RbMnTe$_{2}$(100) surface (space group I-4m2), 8.6 Å film
functional: PBEsol
average DOS within approximately ±0.2 eV of the Fermi level: 0.358 states/eV per atom
max. atomic spin moment m$_{s}$: 3.812 μB